Calculated properties

r2SCAN meta-GGA run on ZrTaAs (I4/mmm) finished: volumetric mass density = 10.44 g/cm3, E_hull (compound itself excluded from the hull) = 24 meV per atom, cohesive energy = 6.37 eV atom⁻¹, total density of states (TDOS) at E_F = 0.45 per eV per atom
r2SCAN+rVV10 run on Cs3Ni2O4 (Cmcm) (remark: the magnetic order is undecided) finished: total magnetic moment per atom = 0.11 Bohr magnetons per atom
r2SCAN meta-GGA run on KTl2AlF6 (Fm-3m) finished: theoretical smallest valence-to-conduction band separation at the same k-point = 5.03 eV
rev-vdW-DF2 run on CsNaBaO2 (P-3m1) finished: total magnetic moment per atom = 0.00 Bohr magnetons per atom
r2SCAN meta-GGA run on Ru3Ga2Ge3 (P-1) finished: volumetric mass density = 9.11 g/cm3, E_hull (compound itself excluded from the hull) = 30 meV per atom, cohesive energy = 4.86 eV atom⁻¹
r2SCAN meta-GGA run on CsKLiAlF6 (F-43m) finished: volume = 13.8 A^3/atom
GGA-PBE run on Li3RuO4 (P2/c) finished: max. atomic moment = 1.32 Bohr magnetons, μ_0M = 0.00 T, energy gain of the FM state over the most stable alternative spin configuration = -80 meV per magnetic atom
GGA-PBE run on UAgP (P6_3/mmc) finished: E_f = -0.13 eV atom⁻¹
r2SCAN meta-GGA run on RbMgAlF6 (Imma) finished: volumetric mass density = 3.37 g/cm3, E_hull (compound itself excluded from the hull) = -20 meV per atom, cohesive energy = 4.99 eV atom⁻¹
HSE06 hybrid DFT run on Au3IrI6 (P312) finished: theoretical E_gap = 2.33 eV
r2SCAN+U run on BaNi4O8 (P-3m1) finished: volumetric mass density = 4.85 g/cm3
r2SCAN+rVV10 run on PbBrCl (Pnma) finished: volume = 27.1 A^3/atom
r2SCAN+U, with Eu²⁺ and U = 5 eV run on EuBPO5 (P3121) finished: r2SCAN+U energy of the lowest unoccupied 4f state = 12.9 eV, r2SCAN+U energy of the highest occupied 4f state = 2.2 eV
r2SCAN+rVV10 run on In(OH)2F (Cc) finished: E_f = -1.70 eV atom⁻¹
r2SCAN meta-GGA run on SrCrSi2O6 (C2/c) finished: volume = 12.1 A^3/atom
GGA-PBE run on EuGa2Te4 (I422) finished: volumetric mass density = 5.82 g/cm3, E_hull (compound itself excluded from the hull) = 15 meV per atom, cohesive energy = 3.12 eV atom⁻¹, total density of states (TDOS) at E_F = 0.33 per eV per atom